Pd-Ga compound Pd2Ga in No. 189 by rSCAN → calculated band gap 0.00 eV
rutile ruthenium oxide, biaxially strained by +1.2% in the (001) plane by r²SCAN → cell parameter a 4.536 Å, length of lattice vector c 3.086 Å, calculated density 6.960 g/cm³, mean nearest-neighbor separation 1.951 Å, shortest center-to-vertex distance in the O coordination polyhedron 1.951 Å, longest O–neighbour distance in the first coordination sphere 1.990 Å; vs experimental value: unstrained RuO2 (tetragonal, P42/mnm): a = 4.51, c = 3.11 Å, density 6970 kg/m³ (298 K)
Pt-Ni-Ru compound PtNiRu2 in No. 12 by LAK → electronic density of states near the Fermi level (within about 0.2 eV) 1.316 states/eV per atom, mean Fermi velocity ⟨v_F⟩ 3.311 10⁵ m/s
GaAl2Sb3 (gallium aluminum antimonide) in No. 44, ε = +2% along [010], all other strain components zero by PBE → calculated minimum direct energy gap 0.520 eV
ZrPtS2Se2, two-dimensional (2D) nanosheet by r²SCAN → CBM effective mass 0.41 m₀
Pb6SiO8 in No. 186 by SevenNet-l3i5 (machine-learned potential) → lowest Γ-point phonon frequency excluding acoustic modes (imaginary reported as negative) -27.45 cm⁻¹
TaNbW2Se8 (tantalum niobium tungsten selenide) in No. 25 by rev-vdW-DF2 → cell parameter a 3.373 Å, lattice parameter b 12.95 Å, length of lattice vector c 5.849 Å, calculated density 8.274 g/cm³, mean nearest-neighbor separation 2.572 Å, shortest center-to-vertex distance in the Ta coordination polyhedron 2.578 Å
AgInBr2 in P-3m1, +3% biaxial strain in the (0001) plane by MACE-MPA-0 (machine-learned potential) → E_strain 3.964 meV atom⁻¹, average in-plane normal stress (+ tensile, − compressive) 0.647 GPa